Simulation summary

| Formula | Symmetry | Case | experimental value | Functional | Remark | Electron effective mass [m_e] |
|---|---|---|---|---|---|---|
| Pd2TeSeO6 | Cm, #8 | +1% uniaxial strain along [010] | - | rVV10 | doubtful | 1.04 |
| MgPb2Se3 | Immm, #71 | +1% biaxial strain in the (001) plane | - | HSE06 | - | 0.21 |
| HfAg2SeO6 | Fm-3m, #225 | - | - | TASK | - | 0.46 |
| benchrotrene (C9H6CrO3) | P21/m, #11 | at 2 GPa | - | LDA | - | 2.54 |
| Ag2CuFr3P2 | C2/m, #12 | - | - | GGA-PBEsol | - | 0.28 |
| Hg3Mg4Se3Te4 | R3m, #160 | - | - | r²SCAN | - | 0.09 |
| 6H-zinc monosulfide | - | -3% uniaxial strain along [11-20] | unstrained ZnS (phase not stated): electron mass = 0.28 m_e (300 K) | HSE06 | - | 0.20 |
| ZrMgTe2 | P63/mmc, #194 | at 1 GPa | - | GGA-PBEsol | doubtful: the gap is so narrow that the bands may be inverted | 0.59 |